DFT results

Compound & System & Theory & Result \\
\hline
intermediate in the gas-phase protonolysis reaction SiBr(NH$_{2}$)$_{3}$ + NH$_{3}$ → Si(NH$_{2}$)$_{4}$ + HBr & singlet electronic state, H still bonded to N and Si newly bonded to N, no other reacting bonds present & ωB97X-D3(BJ) & entropy at 298 K and 1 bar relative to the separated reactants -157.1 J/(mol K); total Hirshfeld charge on the first reactant's atoms -0.30 e \\
the reactant complex of the gas-phase protolysis In(CH3)2(OH) + H2O → In(CH3)(OH)2 + CH4 & singlet & ωB97X-D3(BJ) & entropy at 298 K and 1 bar relative to the separated reactants -143.5 J/(mol K); O-H distance (additional bond between the two reactants) 1.76 Å; O-H Mayer bond order (additional bond between the two reactants) 0.12; total Hirshfeld charge on the first reactant's atoms -0.07 e \\
encounter complex for gas-phase conversion of TaHF$_{4}$ and BH$_{3}$ into TaH$_{2}$F$_{3}$ and BH$_{2}$F by ligand exchange & in the singlet electronic state & ωB97X-D3(BJ) & entropy at 298 K and 1 bar relative to the separated reactants -169.6 J/(mol K); Ta-B distance (additional bond between the two reactants) 2.26 Å; Ta-B Mayer bond order (additional bond between the two reactants) 0.60; Ta-H distance (additional bond between the two reactants) 2.08 Å; Ta-H Mayer bond order (additional bond between the two reactants) 0.30; H-B distance (additional bond between the two reactants) 1.25 Å \\
MoF$_{5}$···HN(CH$_{3}$)$_{2}$ reactant complex on the gas-phase protonolysis pathway to Mo(N(CH$_{3}$)$_{2}$)F$_{4}$ + HF & doublet spin state & ωB97X-D3(BJ) & entropy at 298 K and 1 bar relative to the separated reactants -181.0 J/(mol K); total Hirshfeld charge on the first reactant's atoms -0.27 e; net spin population on the first reactant's atoms 0.98 \\
pre-reaction complex of the gas-phase oxidative addition Pt(CH$_{3}$)$_{2}$(CO) + Cl$_{2}$ → Pt(CH$_{3}$)$_{2}$Cl$_{2}$(CO) & in the singlet electronic state & ωB97X-D3(BJ) & entropy at 298 K and 1 bar relative to the separated reactants -143.5 J/(mol K); total Hirshfeld charge on the first reactant's atoms -0.15 e \\
RC for the gas-phase protolysis Hf(N(CH$_{3}$)$_{2}$)4 + N$_{2}$H$_{4}$ → Hf(N(CH$_{3}$)$_{2}$)3(NH$_{2}$NH) + HN(CH$_{3}$)$_{2}$ & in the singlet electronic state & ωB97X-D3(BJ) & entropy at 298 K and 1 bar relative to the separated reactants -175.1 J/(mol K); total Hirshfeld charge on the first reactant's atoms -0.17 e \\
encounter complex for gas-phase conversion of SiF$_{2}$(CH$_{3}$)$_{2}$ and Al(CH$_{3}$)$_{3}$ into SiF(CH$_{3}$)$_{3}$ and Al(CH$_{3}$)$_{2}$F by ligand exchange & in the singlet electronic state & ωB97X-D3(BJ) & entropy at 298 K and 1 bar relative to the separated reactants -157.3 J/(mol K); total Hirshfeld charge on the first reactant's atoms 0.22 e \\
the reactant complex of the gas-phase oxidative addition IrCl3 + Si2H6 → Ir(SiH3)2Cl3 & triplet & ωB97X-D3(BJ) & entropy at 298 K and 1 bar relative to the separated reactants -172.1 J/(mol K); Ir-H distance (additional bond between the two reactants) 1.72 Å; Ir-H Mayer bond order (additional bond between the two reactants) 0.42; total Hirshfeld charge on the first reactant's atoms -0.31 e; net spin population on the first reactant's atoms 1.63 \\
encounter complex for gas-phase conversion of ScH$_{2}$Br and SiH$_{4}$ into ScH$_{3}$ and SiH$_{3}$Br by ligand exchange & in the singlet electronic state & ωB97X-D3(BJ) & entropy at 298 K and 1 bar relative to the separated reactants -126.4 J/(mol K); Sc-Si distance (additional bond between the two reactants) 2.79 Å; Sc-Si Mayer bond order (additional bond between the two reactants) 0.36; Sc-H distance (additional bond between the two reactants) 2.27 Å; Sc-H Mayer bond order (additional bond between the two reactants) 0.14; H-Si distance (additional bond between the two reactants) 2.38 Å \\
product complex of the gas-phase ligand exchange In(CH3)3 + Al(N(CH3)2)3 → In(N(CH3)2)(CH3)2 + Al(N(CH3)2)2(CH3) & in the singlet electronic state & ωB97X-D3(BJ) & entropy at 298 K and 1 bar relative to the separated reactants -219.0 J/(mol K); In-N distance (additional bond between the two reactants) 2.23 Å; In-N Mayer bond order (additional bond between the two reactants) 0.37; total Hirshfeld charge on the first reactant's atoms -0.07 e \\
reactant complex (RC) of the protolysis Ga(CH$_{3}$)$_{2}$(OH)(g) + H$_{2}$O(g) → Ga(CH$_{3}$)(OH)$_{2}$(g) + CH$_{4}$(g) & in the singlet electronic state & ωB97X-D3(BJ) & entropy at 298 K and 1 bar relative to the separated reactants -141.9 J/(mol K); total Hirshfeld charge on the first reactant's atoms -0.14 e \\
encounter complex for gas-phase conversion of GaF$_{3}$ and SiH$_{2}$I$_{2}$ into GaF$_{2}$I and SiH$_{2}$FI by ligand exchange & in the singlet electronic state & ωB97X-D3(BJ) & entropy at 298 K and 1 bar relative to the separated reactants -150.8 J/(mol K); total Hirshfeld charge on the first reactant's atoms -0.31 e \\